formula  symmetry  functional  remark  largest atomic moment [μB]  magnetisation [T]  lead of parallel spins over the best other order [meV per magnetic atom]
Mg2MnF6  P42/mnm  r2SCAN+U  the magnetic order is undecided  4.25  0.56  0.0
GaMo4Se4S4  F-43m  r2SCAN meta-GGA  the magnetic order is undecided  0.18  0.05  0.0